{"formula": "gaseous Hf(NMe2)2(NEtMe)", "case": "name: bis(dimethylamido)(ethylmethylamido)hafnium", "xc": "ωB97M-V//ωB97X-D3(BJ)", "remark": "more diffuse functions might bind the anion more", "Hf(5d) character of the attached electron's orbital at the anion's equilibrium geometry [%]": 51, "Hf(6s) character of the attached electron's orbital at the anion's equilibrium geometry [%]": 35, "contribution from outside the free atoms' occupied shells to the extra electron's orbital in the optimised anion [%]": 6, "RMS radius of the excess-electron orbital in the relaxed anion [Å]": 2.5}
{"formula": "gaseous Hf(MeCp)Me(OMe)", "case": "name: methoxo(methyl)(methylcyclopentadienyl)hafnium", "xc": "ωB97M-V//ωB97X-D3(BJ)", "remark": "more diffuse functions might bind the anion more", "Hf(5d) character of the attached electron's orbital at the anion's equilibrium geometry [%]": 54, "Hf(6s) character of the attached electron's orbital at the anion's equilibrium geometry [%]": 25, "C(2p) character of the attached electron's orbital at the anion's equilibrium geometry [%]": 12, "contribution from outside the free atoms' occupied shells to the extra electron's orbital in the optimised anion [%]": 7, "RMS radius of the excess-electron orbital in the relaxed anion [Å]": 2.4}
{"formula": "gaseous HfCl2Br2", "case": "name: dibromodichlorohafnium", "xc": "ωB97M-V//ωB97X-D3(BJ)", "Hf(5d) character of the attached electron's orbital at the anion's equilibrium geometry [%]": 61, "Hf(6s) character of the attached electron's orbital at the anion's equilibrium geometry [%]": 17, "Br(4p) character of the attached electron's orbital at the anion's equilibrium geometry [%]": 6, "Cl(3p) character of the attached electron's orbital at the anion's equilibrium geometry [%]": 6, "contribution from outside the free atoms' occupied shells to the extra electron's orbital in the optimised anion [%]": 10, "RMS radius of the excess-electron orbital in the relaxed anion [Å]": 1.8}
{"formula": "gaseous Hf(NH2)2", "case": "name: diamidohafnium", "xc": "ωB97M-V//ωB97X-D3(BJ)", "remark": "more diffuse functions might bind the anion more", "Hf(5d) character of the attached electron's orbital at the anion's equilibrium geometry [%]": 91, "contribution from outside the free atoms' occupied shells to the extra electron's orbital in the optimised anion [%]": 8, "RMS radius of the excess-electron orbital in the relaxed anion [Å]": 1.8}